DFT results

Within PBEsol, HfZrSn2O8 (space group Pmm2) is found to have an average electron effective mass of 0.88 m_e. LiInSe2 (space group Pna21) was studied in PBE, where its atomic volume equals 27.1 Å³ per atom. An isolated sheet of ZrSn2SeS5 was studied in HSE03, where its computed energy gap equals 1.41 eV. S substituting for N (site 2 of 4) in In5GaN6 (space group Pmm2) (1 in 12) was studied in SevenNet-0 (machine-learned potential), where its energy of substitution equals -0.42 eV. Within PBEsol, PtNiGeSi (space group Pmc2_1) is found to have a lowest ω_opt(Γ) (< 0 if imaginary) of 92.38 cm^-1. Within PBE, a neutral O vacancy (next to 1 Ga and 2 Si) in Ga2Al2SiO8 (space group C2/m) (26-atom cell) is found to have a computed largest eigenvalue gap in the neighborhood of the Fermi level of 2.699 eV and a computed E_gap (HOMO-LUMO) of 2.699 eV. Within PBE, copper on the silicon site (10-fold site) in CoNiSi4 (space group R-3m) (1 in 16) is found to have an energy of substitution of 1.19 eV. A neutral Zn-on-Zr antisite in C15 ZrZn2 (space group Fd-3m) (24-atom cell) was studied in PBEsol, where its average outward relaxation of the first-neighbor shell around the defect equals 0.002 Å and its max. displacement of host atoms equals 0.131 Å.